First-principles data

According to PBEsol on HSE06 geometries, Nb on Hf's site next to interstitial O in monoclinic HfO2 (P21/c) (charge -2, spin 1/2, about C1 symmetry, nucleus: Nb with 8 O at 2.03 to 2.37 Å, part of the defect and with the most spin) has a net spin on the atom (in its Voronoi cell) of 0.705 electrons.